PBEsol ΔSCF on r²SCAN+rVV10 geometries predicts that a C atom (in C2H6ClSi; bonded to 3 H and Si; one of 2 alike) of the adsorbed product of the step O-H* + SiMe3Cl → O-SiMe2Cl* + CH4 on OH-terminated amorphous SiO2 (4.1 OH nm⁻²) (adsorbed at a surface density of 0.69 × 10¹⁴ per cm²) (remark: its lab check passed, but had no case like this; one small patch, and a learned potential made the glass; the surface is metastable, as it has a lower form; the product may have lower forms) has a C 1s binding energy (referenced to the vacuum level of the adsorbate-free surface, calibrated to one measured line) of 290.17 eV.